Computed values

We ran r²SCAN on NiTeSe3 [C2/m] and found that its interband part of Im ε(ω) at a photon energy of 3 eV is 12 and its interband part of Im ε(ω) at a photon energy of 5 eV is 4.5.
We ran r²SCAN on Sr2NiGa7 [P-4m2] and found that its interband part of Im ε(ω) at a photon energy of 0.5 eV is 56, its interband part of Im ε(ω) at a photon energy of 0.75 eV is 33, its interband part of Im ε(ω) at a photon energy of 1 eV is 22, its interband part of Im ε(ω) at a photon energy of 1.25 eV is 17, its interband part of Im ε(ω) at a photon energy of 1.5 eV is 16 and its interband part of Im ε(ω) at a photon energy of 2 eV is 27.
We ran r²SCAN on tetragonal Mo4RuV5 [P4/mmm] and found that its interband part of Im ε(ω) at a photon energy of 3 eV is 26 and its interband part of Im ε(ω) at a photon energy of 5 eV is 15.
We ran r²SCAN on YScCu4 [F-43m] and found that its interband part of Im ε(ω) at a photon energy of 0.5 eV is 63, its interband part of Im ε(ω) at a photon energy of 0.75 eV is 35, its interband part of Im ε(ω) at a photon energy of 1 eV is 30, its interband part of Im ε(ω) at a photon energy of 1.25 eV is 22, its interband part of Im ε(ω) at a photon energy of 1.5 eV is 17 and its interband part of Im ε(ω) at a photon energy of 2 eV is 13.
We ran r²SCAN on Sc2Mg2AuHgZn2 [P-4m2] and found that its interband part of Im ε(ω) at a photon energy of 0.5 eV is 42, its interband part of Im ε(ω) at a photon energy of 0.75 eV is 49, its interband part of Im ε(ω) at a photon energy of 1 eV is 45, its interband part of Im ε(ω) at a photon energy of 1.25 eV is 30, its interband part of Im ε(ω) at a photon energy of 1.5 eV is 15 and its interband part of Im ε(ω) at a photon energy of 2 eV is 10.
We ran r²SCAN on orthorhombic Al5SrZn7 [Imm2] and found that its interband part of Im ε(ω) at a photon energy of 0.5 eV is 128, its interband part of Im ε(ω) at a photon energy of 0.75 eV is 97, its interband part of Im ε(ω) at a photon energy of 1 eV is 72, its interband part of Im ε(ω) at a photon energy of 1.25 eV is 59, its interband part of Im ε(ω) at a photon energy of 1.5 eV is 50 and its interband part of Im ε(ω) at a photon energy of 2 eV is 32.
We ran r²SCAN on spinel CuRh2S4 [Fd-3m] and found that its interband part of Im ε(ω) at a photon energy of 0.5 eV is 22, its interband part of Im ε(ω) at a photon energy of 0.75 eV is 12, its interband part of Im ε(ω) at a photon energy of 1 eV is 2.8, its interband part of Im ε(ω) at a photon energy of 1.25 eV is 3.0, its interband part of Im ε(ω) at a photon energy of 1.5 eV is 8.0 and its interband part of Im ε(ω) at a photon energy of 2 eV is 12.
When hexagonal B4TiZr [P6/mmm] is calculated with r²SCAN, the interband part of Im ε(ω) at a photon energy of 3 eV is 13 and the interband part of Im ε(ω) at a photon energy of 5 eV is 9.7.
When tetragonal GaV7 [I4/mmm] is calculated with r²SCAN, the interband part of Im ε(ω) at a photon energy of 3 eV is 25 and the interband part of Im ε(ω) at a photon energy of 5 eV is 8.1.
When orthorhombic PdSc3 [Immm] is calculated with r²SCAN, the interband part of Im ε(ω) at a photon energy of 3 eV is 7.9 and the interband part of Im ε(ω) at a photon energy of 5 eV is 6.4.
When orthorhombic Ge3Ru2Sc3 [Cmcm] is calculated with r²SCAN, the interband part of Im ε(ω) at a photon energy of 3 eV is 16 and the interband part of Im ε(ω) at a photon energy of 5 eV is 9.0.
When tetragonal Cu2Te2Tl [I4/mmm] is calculated with r²SCAN, the interband part of Im ε(ω) at a photon energy of 0.5 eV is 22, the interband part of Im ε(ω) at a photon energy of 0.75 eV is 21, the interband part of Im ε(ω) at a photon energy of 1 eV is 7.7, the interband part of Im ε(ω) at a photon energy of 1.25 eV is 3.4, the interband part of Im ε(ω) at a photon energy of 1.5 eV is 1.4 and the interband part of Im ε(ω) at a photon energy of 2 eV is 2.9.
When trigonal CuGa3Y2 [P3m1] is calculated with r²SCAN, the interband part of Im ε(ω) at a photon energy of 0.5 eV is 7.6, the interband part of Im ε(ω) at a photon energy of 0.75 eV is 16, the interband part of Im ε(ω) at a photon energy of 1 eV is 38, the interband part of Im ε(ω) at a photon energy of 1.25 eV is 35, the interband part of Im ε(ω) at a photon energy of 1.5 eV is 28 and the interband part of Im ε(ω) at a photon energy of 2 eV is 28.
When rhombohedral Ca2Ga2SrZn2 [R-3m] is calculated with r²SCAN, the interband part of Im ε(ω) at a photon energy of 0.5 eV is 23, the interband part of Im ε(ω) at a photon energy of 0.75 eV is 19, the interband part of Im ε(ω) at a photon energy of 1 eV is 13, the interband part of Im ε(ω) at a photon energy of 1.25 eV is 19, the interband part of Im ε(ω) at a photon energy of 1.5 eV is 26 and the interband part of Im ε(ω) at a photon energy of 2 eV is 23.
We ran r²SCAN on tetragonal Al2HfNi9 [P4/mmm] and found that its interband part of Im ε(ω) at a photon energy of 3 eV is 13 and its interband part of Im ε(ω) at a photon energy of 5 eV is 8.6.
We ran r²SCAN on monoclinic La4Mg3Ni2 [P2/m] and found that its interband part of Im ε(ω) at a photon energy of 3 eV is 9.2 and its interband part of Im ε(ω) at a photon energy of 5 eV is 4.9.
When Ca2Pd3PtAl4 [P-4m2] is calculated with r²SCAN, the interband part of Im ε(ω) at a photon energy of 0.5 eV is 124, the interband part of Im ε(ω) at a photon energy of 0.75 eV is 62, the interband part of Im ε(ω) at a photon energy of 1 eV is 42, the interband part of Im ε(ω) at a photon energy of 1.25 eV is 23, the interband part of Im ε(ω) at a photon energy of 1.5 eV is 17 and the interband part of Im ε(ω) at a photon energy of 2 eV is 8.5.
We ran r²SCAN on orthorhombic CaSnZn [Pnma] and found that its interband part of Im ε(ω) at a photon energy of 3 eV is 19 and its interband part of Im ε(ω) at a photon energy of 5 eV is 5.1.
We ran r²SCAN on orthorhombic B2Ru and found that its interband part of Im ε(ω) at a photon energy of 3 eV is 9.1 and its interband part of Im ε(ω) at a photon energy of 5 eV is 15.
When orthorhombic Ag5PdZn6 [Immm] is calculated with r²SCAN, the interband part of Im ε(ω) at a photon energy of 3 eV is 8.9 and the interband part of Im ε(ω) at a photon energy of 5 eV is 3.9.
When tetragonal CaRh4Sn3Sr2 [P-4m2] is calculated with r²SCAN, the interband part of Im ε(ω) at a photon energy of 0.5 eV is 71, the interband part of Im ε(ω) at a photon energy of 0.75 eV is 43, the interband part of Im ε(ω) at a photon energy of 1 eV is 30, the interband part of Im ε(ω) at a photon energy of 1.25 eV is 24, the interband part of Im ε(ω) at a photon energy of 1.5 eV is 17 and the interband part of Im ε(ω) at a photon energy of 2 eV is 16.
We ran r²SCAN on tetragonal C2MnNiY [I-4m2] and found that its interband part of Im ε(ω) at a photon energy of 3 eV is 8.2 and its interband part of Im ε(ω) at a photon energy of 5 eV is 9.1.
When MgAgZn [Immm] is calculated with r²SCAN, the interband part of Im ε(ω) at a photon energy of 0.5 eV is 69, the interband part of Im ε(ω) at a photon energy of 0.75 eV is 59, the interband part of Im ε(ω) at a photon energy of 1 eV is 49, the interband part of Im ε(ω) at a photon energy of 1.25 eV is 28, the interband part of Im ε(ω) at a photon energy of 1.5 eV is 17 and the interband part of Im ε(ω) at a photon energy of 2 eV is 14.
We ran r²SCAN on tetragonal Ag14MgSn [P4/mmm] and found that its interband part of Im ε(ω) at a photon energy of 3 eV is 4.2 and its interband part of Im ε(ω) at a photon energy of 5 eV is 3.5.